## SiSe2 (space group P-4m2), sheet, 1 layer
DFT-LDA results
VBM depth below vacuum: 4.61 eV